Cs3KIn2Br6 (C2/m) / r2SCAN+rVV10 / ΔE_hull 56 meV/atom / cohesive energy E_c 3.02 eV/atom / volumetric mass density 4.03 g/cm³